Calculated properties

Formula, System, Method, "Shortest Si-Co distance (adsorbate Si, surface Co) [Å]", Shortest Si(adsorbate)–Si(surface) bond length [Å], "Shortest H-Co distance (adsorbate H, surface Co) [Å]", Longest intra-adsorbate Si-H bond length [Å], Longest Si–Si bond in the adsorbed species [Å]
SiH3SiH2SiH2 on Co/Si-terminated CoSi(100) with preadsorbed acac (2.6 nm⁻²), "1.56 nm² cell, acac: acetylacetonate", rev-vdW-DF2, 2.26, 2.44, 1.52, 1.86, 2.62